compound; space group; functional; DOS within ~0.4 eV of E_F [states/eV per atom]
In3Ga3N4Sb2; P3m1; r²SCAN+rVV10; 0.185